compound	system	method	remark	rough Ti-derived fraction of the atom-projected DOS at the Fermi level [%]	rough Si-derived fraction of the atom-projected DOS at the Fermi level [%]	rough O-derived fraction of the atom-projected DOS at the Fermi level [%]
amorphous Ti45Si30O25	melt-quenched	r2SCAN on PBEsol geometries	a learned potential made the glass	91	5	4